DFT results

monoclinic HfO2, Se-on-O substitution (Se_O), on the O site with 3 Hf neighbours at a mean 2.08 Å, net spin 1 μB at charge +1 and 0 μB at charge 0 by r2SCAN (remark: it has rearranged away from the named sites; one charge is never the lowest (negative U); such values missed their lab check) → 0 K emission peak width (FWHM) for capture of a CBM electron by the +1 charge state 0.52 eV